First-principles data

With DFT-r2SCAN, we obtain for SrNi2Sn2 (C2/m) an imaginary dielectric function ε2 (interband only) at 0.5 eV of 32, an imaginary dielectric function ε2 (interband only) at 0.75 eV of 30, an imaginary dielectric function ε2 (interband only) at 1 eV of 25, an imaginary dielectric function ε2 (interband only) at 1.25 eV of 24, an imaginary dielectric function ε2 (interband only) at 1.5 eV of 20 and an imaginary dielectric function ε2 (interband only) at 2 eV of 11.
Calculations on intermetallic La₅Pd₂Pt₅ (No. 12) with DFT-r2SCAN yield an imaginary dielectric function ε2 (interband only) at 3 eV of 14 and an imaginary dielectric function ε2 (interband only) at 5 eV of 8.7.